Calculations on an ultrathin sheet of WSSe (two layers, turned 180°, Se over S) with PBE+D3(BJ) yield an a of 3.217 Å, a mean distance to the closest neighbouring atom of 2.454 Å, a vertical distance between the top and bottom atoms of 10.07 Å and an interlayer separation d (center to center) of 6.806 Å.